First-principles data

Q: What does PET-OMAD-S (machine-learned potential) give for ordered In₀.₅Sc₀.₅N in Pmc2₁?
A: The bulk modulus B_0 is 136 GPa.

Q: What does GGA-PBEsol give for Ta₅C₄N in R3̄m?
A: The bulk modulus B_0 is 342 GPa.

Q: What does r2SCAN meta-GGA give for Y2HfIr3 in P4/mmm?
A: The bulk modulus B_0 is 160 GPa.

Task: estimate the HSEsol result for TaCu2 in I4/mmm.
Answer: bulk modulus B_0 174 GPa